Calculated properties

When Mg2CuAlTe4 in I-42m, tetragonal is calculated with PBEsol, the total (electronic + ionic) dielectric constant is 9.5.

We ran PBEsol on BaAg2GeSSe3 in Cm, monoclinic (-2.25% uniaxial strain along [100], other dimensions held) and found that its N(E) within ~0.2 eV of EF is 0.012 states/eV per atom, its total energy per atom referenced to zero strain is 1.905 meV atom⁻¹ and its applied uniaxial stress (σ > 0 for tension) is -1.022 GPa.